Crystal & System & Functional & Remark & ΔEB(Ga 2p) with respect to the pristine-film Ga average [eV] \\
\hline
amorphous Ga-Zn oxide (Ga:Zn = 2:1) & Ga atom (with a share of the trapped electrons; neighbours O at 1.87, 1.95 and 2.01 Å; nearest metal Zn at 2.49 Å; 1.68 Å from the defect) at an O vacancy (charge 0; the missing O was bonded to 2 Ga and 1 Zn; nearest metals Zn at 1.6 Å, Ga at 1.7 Å, Ga at 2.4 Å, Ga at 3.1 Å and Ga at 3.2 Å) & HSE06 ΔSCF on r2SCAN geometries & not checked against measurements; a learned potential made the glass & -0.64 \\
amorphous gallium zinc oxide with an atomic Ga:Zn ratio of 1:1 & Ga atom (with a share of the trapped electrons; neighbours O at 1.89, 1.92 and 1.96 Å; nearest metal Ga at 2.63 Å; 1.49 Å from the defect) at an O vacancy (charge 0; the missing O was bonded to 2 Ga and 1 Zn; nearest metals Ga at 1.5 Å, Ga at 1.6 Å, Zn at 2.3 Å, Zn at 3.3 Å and Ga at 3.6 Å) & HSE06 ΔSCF on r2SCAN geometries & not checked against measurements; a learned potential made the glass & -0.05 \\